WMoN₂ in P6₃/mmc by GGA-PBE => lowest optical phonon at the zone centre (negative if imaginary) 95.73 cm⁻¹
Sn₄SeS₇ in P3m1 by MACE-MPA-0+D3(BJ) (machine-learned potential) => lowest optical phonon at the zone centre (negative if imaginary) 70.01 cm⁻¹